{"formula": "sinoite (disilicon dinitride oxide)", "case": "complex of substitutional B on the Si site and a N vacancy (BSi–VN), charge state 0", "xc": "r2SCAN meta-GGA", "average partial charge from Bader analysis of 2 nitrogen atoms 2.8 Å away from the defect center [e]": -2.29, "q_Bader(Si) for one atom 2.9 Å from the defect center [e]": 3.12, "q_Bader(Si) for one atom 3.3 Å from the defect center [e]": 3.12, "q_Bader(O) for one atom 3.4 Å from the defect center [e]": -1.64, "q_Bader(Si) for one atom 3.4 Å from the defect center [e]": 3.12, "q_Bader(Si) for one atom 3.5 Å from the defect center [e]": 3.12}
{"formula": "wurtzite-type Al0.67Sc0.33N with lutetium substituted on 8.33% of the cation sites", "case": "fully relaxed Al28Sc16Lu4N48 supercell, one special quasi-random structure", "xc": "r2SCAN+rVV10", "effective CN of Al": 4.0, "mean bond length of aluminum atoms [Å]": 1.914, "effective CN of Sc": 4.0, "mean bond length of scandium atoms [Å]": 2.084, "effective CN of Lu": 4.1, "mean bond length of lutetium atoms [Å]": 2.160}
{"formula": "diamond cubic Si", "sg": "Fd-3m", "case": "Te on Si's site, charge +1, spin 1/2, about Td symmetry, nucleus: Si with 4 Si at 2.36 Å, 5.91 Å from the atom with the most spin, mean of 12 alike", "xc": "HSE06 hybrid DFT", "remark": "probably depends on the cell's size; sensitive to the k-mesh; rough, as it's sensitive to the k-mesh; the isotropic part lacks core polarization", "smallest-magnitude principal value of the ²⁹Si hyperfine tensor [MHz]": -4.47, "intermediate-magnitude principal value of the ²⁹Si hyperfine tensor [MHz]": -4.69, "²⁹Si HF tensor principal value Aii (largest in magnitude) [MHz]": -5.06}
{"formula": "clean (10-10) surface of InN", "case": "reaction Ga (adatom) + In (top layer) → Ga (top layer) + In (adatom) (incorporation of an adatom), slab model with a 1.61 nm² lateral cell", "xc": "rev-vdW-DF2//r2SCAN+rVV10", "remark": "not checked against measurements", "E_incorp (negative if energetically favourable) [eV]": -1.18}
{"formula": "initially clean, siloxane-terminated α-quartz SiO2(0001) surface after adsorption of 3.5 HCl molecules per nm²", "case": "reaction HCl(g) → HCl(surface, split or whole), periodic surface cell, 1.44 nm² in area", "xc": "RPBE//r2SCAN+rVV10", "remark": "not checked against measurements; a rebuilt layer, which a real surface needn't reach", "integral reaction energy at this coverage, averaged from zero coverage [eV]": -0.51, "average reaction energy from 2.8 per nm² to this coverage [eV]": -0.53}
{"formula": "bare Ru(0001)", "case": "reaction TiBr4 → TiBr3* + Br*, 1.01 nm² cell", "xc": "rev-vdW-DF2//r2SCAN+rVV10", "remark": "r2SCAN+rVV10 missed its lab check on barriers; a higher saddle may lie on the way; other bonds change too", "transition-state level, with the zero of energy at the separated reactants [eV]": -3.74}
{"formula": "wurtzite-type Al0.75Sc0.25N with yttrium substituted on 4.17% of the cation sites", "case": "0 GPa, one Al34Sc12Y2N48 quasirandom supercell, spatially uniform +P to −P switching through P6_3/mmc", "xc": "r2SCAN+rVV10", "remark": "this method missed its lab check; real films switch at far lower fields", "ideal coercive field from the steepest point of the switching energy profile, forward [MV/cm]": 17.9, "ideal coercive field from the steepest point of the switching energy profile, backward [MV/cm]": 17.0}
{"formula": "zinc-blende SiGe", "sg": "F-43m", "case": "B interstitial (B_i), alloy with ordered site occupancy, spin-only moment 0 μ_B at charge state +1, 1 μ_B at charge state 0, higher-energy metastable configuration at charge state 0", "xc": "HISS", "remark": "one charge is never the lowest (negative U); one vibration describes it poorly; from an extrapolated curve; such values missed their lab check", "Huang–Rhys factor in charge state 0, starting from the geometry of charge state +1": 38}
{"formula": "Mo on Se's site beside a vacancy of Se across the layer in free-standing monolayer 2H-MoSe2", "xc": "rev-vdW-DF2", "remark": "not checked against measurements", "formation energy when neutral (from bcc Mo and solid Se) [eV]": 7.08, "defect formation energy in the neutral charge state, Mo-rich limit [eV]": 5.23, "defect formation energy in the neutral charge state, Se-rich limit [eV]": 8.93}
{"formula": "rock-salt lanthanum monotelluride", "sg": "Fm-3m", "case": "r2SCAN-relaxed structure", "xc": "HSE06 + Boltzmann transport with a constant mean free path", "remark": "the same calculation in r2SCAN missed its lab check; without dispersion, so weakly bound layers or chains may lie too far apart", "effective carrier density derived from the magnitude of the averaged Hall coefficient at 295 K [×10²² cm⁻³]": 1.83, "μH(295 K) per nm of mean free path [cm² V⁻¹ s⁻¹]": 2.46}
{"formula": "cluster of 4 Cu atoms on the bare monoclinic ZrO2(-111) surface", "case": "putative global minimum, unreacted with the surface", "xc": "HSE06+D3(BJ)//r2SCAN+rVV10", "remark": "the same calculation in r2SCAN+rVV10 missed its lab check", "average adatom–adatom binding energy per atom of the cluster, isolated-adatom reference (positive = attractive) [eV]": 1.03, "Eb = (E_slab + n E_atom − E_cluster/slab)/n [eV]": 2.30, "energy required to break up into separate 2- and 2-atom clusters on the surface [eV]": 0.89}
{"formula": "amorphous oxide of In and Ga in the atomic ratio 3:1", "case": "O atom (bonded to 4 In at 2.14 to 2.35 Å), pristine, quenched model 4", "xc": "LAK on r2SCAN geometries", "remark": "such values missed their lab check; a learned potential made the glass", "NQCC C_Q for ¹⁷O [MHz]": 2.68}
{"formula": "unimolecular decomposition of gaseous Ni(C2H4)⁻ to C2H4 and the atomic anion Ni⁻", "xc": "ωB97M-V//ωB97X-D3(BJ)", "remark": "not checked against measurements; unsure, as CCSD(T) disagrees; more diffuse functions might bind the anion more", "energy of dissociation at 0 K [eV]": 0.13}
{"formula": "Cl/C54-TiSi2(111) (Si-terminated, 13.2 preadsorbed Si/nm²)", "case": "slab area 1.36 × 10⁻¹⁴ cm² per cell", "xc": "rev-vdW-DF2", "remark": "the surface itself rearranges; an adsorbed state may be short-lived; the search may have missed a lower arrangement of the layer", "minimum adsorbate–surface Cl–Si distance [Å]": 2.10}
{"formula": "EtNH2 adsorbed on bare CoSi2(111), ending in a Si-Co-Si trilayer", "case": "molecular adsorption, coverage 0.91 nm⁻²", "xc": "r2SCAN+rVV10", "remark": "not checked against measurements", "E_ads (negative for stable adsorption) [eV]": -1.54}
{"formula": "thermal ALD, film: WSi2, starting surface: tetragonal WSi2(112), Si-terminated, pulse sequence: WOF4, SiH4, H2", "case": "doses: 10 Pa for 2 s then 100 Pa for 10 s then 100 Pa for 10 s, with 5 s purges", "xc": "a mean-field microkinetic model on rev-vdW-DF2 (worse than guessing on published processes)", "remark": "this model missed its lab check; some by-products' volatility is assumed; saturation is unsure, as dense layers rebuild the surface; no growth of WSi2, with solid SiO2 favoured; that may be false, as this functional puts deposition too far uphill; not yet steady", "net Si atom uptake per ALD cycle at 200 °C [atoms/nm²]": 0.00, "net W atom uptake per ALD cycle at 200 °C [atoms/nm²]": 0.026}